Computed values

At the LDA level, an atomically thin sheet of AsClSe (C2/m) (1 layer) shows an ionization energy of 6.22 eV.